Computed values

## V8Cr2O15F5 [Amm2]
r²SCAN results
net spin moment: 0.57 Bohr magnetons per atom